Simulation summary

r2SCAN+rVV10 run on In (101) (I4/mmm)/Ru₇B₃ (101̄0) (P6₃mc) finished: ideal work of separation = 2.98 J/m^2, shortest interatomic distance across the interface = 2.43 Å, Φ(In) − Φ(Ru₇B₃) = -0.825 eV
r2SCAN+rVV10 run on MgCl₂ (0001) (P3̄m1)/K₂PtS₂ (011) (Immm) finished: ideal work of separation = 0.210 J/m^2, shortest interatomic distance across the interface = 3.21 Å, interface dipole Δ = -0.0908 eV
r2SCAN+rVV10 run on Ni (100) (Fm3̄m)/HfO₂ (100) (Pca2₁) finished: shortest interatomic distance across the interface = 1.97 Å, interface dipole Δ = 0.499 eV
r2SCAN+rVV10 run on LiAlSi (110) (F4̄3m)/CuGaS₂ (110) (I4̄2d) finished: ideal work of separation = 1.08 J/m^2, shortest interatomic distance across the interface = 2.26 Å, interface dipole Δ = -0.969 eV
r2SCAN+rVV10 run on Sr₂Nb₅O₉ (001) (P4/mmm)/GaAs (100) (F4̄3m), lattice match 2 finished: shortest interatomic distance across the interface = 2.01 Å, interface dipole Δ = -1.85 eV
r2SCAN+rVV10 run on MgO (110) (rock salt type)–Ta (110) interface finished: interlayer distance at the interface = 2.16 Å
r2SCAN+rVV10 with HSE06 band edges run on Pm-3m KMgH3(110) on Fm-3m NaCl(100), fit 2 finished: valence band offset Ev(KMgH₃) − Ev(NaCl) = 1.90 eV, conduction band offset Ec(KMgH₃) − Ec(NaCl) = -1.17 eV
r2SCAN+rVV10 run on PtTeS on HfS2 finished: binding energy Eb = 14.5 meV/Å^2, van der Waals gap = 3.26 Å, interface dipole Δ = 0.0617 eV
r2SCAN+rVV10 run on InGaZnO₄ (112̄0) (R3m)/Pb₂ZrTiO₆ (110) (I4mm) [perovskite (100)] finished: ideal work of separation = 1.99 J/m^2, shortest interatomic distance across the interface = 1.98 Å, interface dipole Δ = 0.525 eV
r2SCAN+rVV10 with HSE06 band edges run on WSeTe/PtTeSe bilayer (remark: unreliable, as it has next to no gap; this method failed a lab check: barrier for holes) finished: valence band offset Ev(PtTeSe) − Ev(WSeTe) = -0.771 eV
r2SCAN+rVV10 run on Bi₂TeO₆ (010) (Cmce)/ZnAs (100) (Pbca) finished: ideal work of separation = 1.01 J/m^2, shortest interatomic distance across the interface = 1.99 Å, interface dipole Δ = -0.849 eV
r2SCAN+rVV10 run on Ca₂Ge (011) (Pnma)/TiO₂ (101) (I4₁/amd) finished: ideal work of separation = 1.86 J/m^2, shortest interatomic distance across the interface = 2.17 Å, interface dipole Δ = -3.11 eV